Calculated properties

Within RPBE, the (131) surface of SmNiGa2 in Cmmm is found to have an adsorption energy of S by RPBE of -2.03 eV. Within RPBE, the (110) Ag5La4Ba surface in #123 (slab: large) is found to have an adsorption energy of S by RPBE of -2.59 eV. the (0001) Ir2Ba4O9 surface in #150 (slab: large) was studied in RPBE, where its adsorption energy of S by RPBE equals -0.69 eV and its adsorption energy of H less that of S by RPBE equals -0.19 eV. Within RPBE, the (110) Pt3Li3As2 surface in #63 is found to have an adsorption energy of S by RPBE of -1.18 eV. the (001) Ga6Y surface in #125 (slab: large) was studied in RPBE, where its adsorption energy of S by RPBE equals -0.89 eV. The (10-11) surface of Nb2Be17 in R-3m (slab: large) was studied in RPBE, where its adsorption energy of S by RPBE equals -2.57 eV. the (10-2) Pd7Se2 surface in #14 (slab: large) was studied in RPBE, where its adsorption energy of S by RPBE equals -0.67 eV. Within RPBE, the (110) A15 PdV3 surface (slab: large) is found to have an adsorption energy of S by RPBE of -3.37 eV. the (131) AlSc5 surface in #65 (slab: large) was studied in RPBE, where its adsorption energy of S by RPBE equals -3.28 eV. Within RPBE, AlCu3 in #59 is found to have an adsorption energy of S by RPBE of -0.953 eV. Within RPBE, the (010) surface of UIr in Cmcm is found to have an adsorption energy of S by RPBE of -1.692 eV. keithconnite (Pd20Te7) was studied in RPBE (remark: −0.44 eV on another face), where its adsorption energy of S by RPBE equals -1.077 eV.